Calculated properties

- Mn$_2$S$_6$Te (space group #12): r2SCAN+rVV10 hole density of states mass 1.6 m_e, effective density of valence states at 300 K 5.3e+19 per cm³, distance to the next valence band of its spin 0.04 eV
- C$_{10}$H$_8$Cl$_2$Cu$_2$N$_2$ (space group #14): r2SCAN+rVV10 hole density of states mass 13 m_e, effective density of valence states at 300 K 1.1e+21 per cm³, distance to the next valence band 0.00 eV
- KTlO (space group C2/m): r2SCAN hole density of states mass 2.9 m_e, effective density of valence states at 300 K 1.2e+20 per cm³, distance to the next valence band 0.89 eV
- Re$_2$O$_7$ (rhenium(VII) oxide) (space group #19): r2SCAN+rVV10 hole density of states mass 12 m_e, effective density of valence states at 300 K 9.9e+20 per cm³, distance to the next valence band 0.00 eV
- Bi$_2$OSe$_2$ (space group #72): r2SCAN hole density of states mass 4.4 m_e, effective density of valence states at 300 K 2.3e+20 per cm³, distance to the next valence band 0.12 eV
- C$_6$H$_{16}$I$_4$N$_2$Pb (space group #14): r2SCAN+rVV10 hole density of states mass 0.95 m_e, effective density of valence states at 300 K 2.3e+19 per cm³, distance to the next valence band 0.43 eV
- C$_{12}$H$_{10}$Cl$_2$Cu$_2$N$_2$ (space group #14): r2SCAN+rVV10 hole density of states mass 7.1 m_e, effective density of valence states at 300 K 4.7e+20 per cm³, distance to the next valence band 0.00 eV
- C$_{24}$H$_{18}$Cu$_2$I$_2$N$_4$O$_3$ (space group #5): r2SCAN+rVV10 hole density of states mass 4.1 m_e, effective density of valence states at 300 K 2.1e+20 per cm³, distance to the next valence band 0.18 eV
- Sn$_2$O(C$_4$O$_4$)·H$_2$O (space group #12): r2SCAN+rVV10 hole density of states mass 1.4 m_e, effective density of valence states at 300 K 4.3e+19 per cm³, distance to the next valence band 0.42 eV
- AsGeP (space group #1): r2SCAN+rVV10 hole density of states mass 0.71 m_e, effective density of valence states at 300 K 1.5e+19 per cm³, distance to the next valence band 1.05 eV
- MoO$_8$P$_2$ (space group #12): r2SCAN+rVV10 hole density of states mass 12 m_e, effective density of valence states at 300 K 9.8e+20 per cm³, distance to the next valence band 0.26 eV
- CuP$_{15}$ (space group #2): r2SCAN+rVV10 hole density of states mass 2.5 m_e, effective density of valence states at 300 K 9.9e+19 per cm³, distance to the next valence band 0.02 eV